Simulation summary

NiFe2 in Fm-3m by r2SCAN → DOS near EF (about ±0.2 eV) 0.760 states/eV per atom, average electron speed at the Fermi level 3.510 10⁵ m/s, spin polarisation of the electronic states near the Fermi level -66.01 %, highest spin moment of any atom 3.078 μ_B
1T-TaSe₂ in #164, (0001) in-plane biaxial strain of -1% by PBE+D3(BJ) → DOS near EF (about ±0.2 eV) 0.464 states/eV per atom, average electron speed at the Fermi level 6.034 10⁵ m/s, strain energy Es 2.227 meV/atom, ⟨σ∥⟩ (tension positive) -1.692 GPa
trigonal AgAuCuBi in #156, fixed AgAuCuSn cell by PBEsol → DOS near EF (about ±0.2 eV) 0.317 states/eV per atom
orthorhombic Fe₂PtCo in #47 by PBEsol → DOS near EF (about ±0.2 eV) 1.075 states/eV per atom, average electron speed at the Fermi level 2.948 10⁵ m/s, spin polarisation of the electronic states near the Fermi level -53.30 %, highest spin moment of any atom 2.659 μ_B
trigonal CSi₃ in #156 by PBE → DOS near EF (about ±0.2 eV) 0.211 states/eV per atom, average electron speed at the Fermi level 5.121 10⁵ m/s
trigonal RuNbN₂ in #156, at 6 GPa by BLYP → DOS near EF (about ±0.2 eV) 0.394 states/eV per atom, average electron speed at the Fermi level 5.269 10⁵ m/s
orthorhombic Hf₃V₂N₅ in #71, fixed Ti₃V₂N₅ cell by LAK → DOS near EF (about ±0.2 eV) 0.604 states/eV per atom
cubic Mg₂Sn by vdW-DF-C09 → DOS near EF (about ±0.2 eV) 0.068 states/eV per atom